First-principles data

formula & system & method & remark & nuclear quadrupole coupling constant C_Q of ¹⁷O [MHz] \\
\hline
a-InGaZnO$_4$ at a low density of 5.53 g/cm³ & O atom (bonded to 2 In and 2 Zn; 3.85 Å from the defect) at an O vacancy (charge 0; the missing O was bonded to 3 In and 1 Ga; nearest metals In at 2.2 Å, Ga at 2.2 Å, In at 2.4 Å, In at 2.8 Å and In at 3.0 Å) & HSE06 on r2SCAN geometries & such values missed their lab check; a learned potential made the glass & -3.77 \\